First-principles data

HfSnO4 (P2/c) by DFT-r2SCAN -> hole self-trapping energy 0.692 eV, STH level depth 1.89 eV
wulfenite (PbMoO4) (I41/a) by DFT-r2SCAN -> hole self-trapping energy 0.22 eV, STH level depth 1.15 eV
Mg2CdZnS4 (I-42m) by r²SCAN+rVV10 (remark: no self-trapped carrier was found) -> hole self-trapping energy 0.00 eV
olivine-type CaMgGeO4 by DFT-r2SCAN -> hole self-trapping energy 0.76 eV, STH level depth 2.01 eV
metanatrolite (Na2Al2Si3O10) (C2) by DFT-r2SCAN -> hole self-trapping energy 1.251 eV, STH level depth 3.30 eV
Ag(C4H6N2S)(NO3) (P21) by r²SCAN+rVV10 -> hole self-trapping energy 0.264 eV, STH level depth 0.72 eV
Hg2CdTe2S (Cmc21) by r²SCAN+rVV10 (remark: no self-trapped carrier was found) -> hole self-trapping energy 0.00 eV
MgCdSe2 (Pna21) by r²SCAN+rVV10 (remark: no self-trapped carrier was found) -> hole self-trapping energy 0.00 eV
Mg3SeS2 (Cmc21) by DFT-r2SCAN -> hole self-trapping energy 0.50 eV, STH level depth 1.78 eV
ordered In1.5Ga0.5O3 (Ia-3) by DFT-r2SCAN -> hole self-trapping energy 0.329 eV, STH level depth 0.95 eV
Cu2MgSiSeS3 (Cm) by DFT-r2SCAN (remark: no self-trapped carrier was found) -> hole self-trapping energy 0.00 eV
ZnGeAsP (Cc) by DFT-r2SCAN (remark: no self-trapped carrier was found) -> hole self-trapping energy 0.00 eV